{"compound": "trigonal LiHf20Ag3Sn12", "space_group": "#162", "method": "r²SCAN", "volume [Å^3/atom]": 20.9}
{"compound": "TlTi3N2", "space_group": "P63/mmc", "method": "r²SCAN", "ρ [g/cm^3]": 8.07, "energy relative to the most stable decomposition products [meV per atom]": 54, "E_coh [eV/atom]": 5.63, "total DOS at the Fermi energy [per eV per atom]": 0.63}
{"compound": "Ba3Sc2O6", "space_group": "I4/mmm", "method": "r2SCAN+rVV10", "volume [Å^3/atom]": 16.6}
{"compound": "orthorhombic RbAu3Ga2", "space_group": "#62", "system": "(011) surface", "method": "r²SCAN", "E_surf [J/m²]": 0.59}
{"compound": "rhombohedral VFeCo4Ga2", "space_group": "#166", "method": "r²SCAN", "ΔEf [eV/atom]": -0.28}
{"compound": "hexagonal LaNi4Cu", "space_group": "#187", "system": "(11-21) surface", "method": "r²SCAN", "E_surf [J/m²]": 1.72}
{"compound": "trigonal Bi2S", "space_group": "#164", "method": "HSE06", "calculated VBM–CBM gap [eV]": 0.00}
{"compound": "orthorhombic Bi2SeS2", "space_group": "#62", "method": "HSE06+D3", "total magnetic moment per atom [Bohr magnetons per atom]": 0.00}
{"compound": "ZrGaGe", "space_group": "Cmcm", "system": "(151) surface", "method": "r²SCAN", "E_surf [J/m²]": 1.25}
{"compound": "CaYO(BO3)", "space_group": "Pnma", "method": "r²SCAN", "ΔEf [eV/atom]": -3.38}
{"compound": "tetragonal Fe47GaGe16", "space_group": "#139", "method": "r²SCAN", "bulk modulus K [GPa]": 158}
{"compound": "Ca7TiRu16O48", "space_group": "P31m", "method": "HSE06", "calculated VBM–CBM gap [eV]": 1.30}